Computed values

monoclinic S4VW2 in C2/m, no. 12 by HSE06 hybrid DFT → electronic density of states near the Fermi level (within about 0.2 eV) 0.166 states/eV per atom, spin polarisation near the Fermi level -9.05 %, maximum site-projected spin moment 2.511 μB